Crystal, Space group, Case, Method, Computed SOC-included offset of the absorption edge above E_g [eV], Real part of the complex refractive index at 589 nm including spin-orbit effects, "Δn (589 nm, with SOC)"
W3P2Se6F6, P321, "gap: HSE06, wavelength: 589, thickness: 500", "an independent-particle absorption spectrum with spin-orbit coupling (r2SCAN, with HSE06's shift)", 0.00, 3.23, 1.293
Ca4AsCl5, P-3m1, "gap: HSE06, wavelength: 589, thickness: 500", "an independent-particle absorption spectrum with spin-orbit coupling (r2SCAN, with HSE06's shift)", 0.00, 1.97, 0.015
Ba7Be2O6Te3, R-3m, "gap: HSE06, wavelength: 589, thickness: 500", "an independent-particle absorption spectrum with spin-orbit coupling (r2SCAN, with HSE06's shift)", 0.18, 2.17, 0.030
Sr3YSbTe3, P4/mmm, "gap: HSE06, wavelength: 589, thickness: 500", "an independent-particle absorption spectrum with spin-orbit coupling (r2SCAN, with HSE06's shift)", 0.00, 3.12, 0.163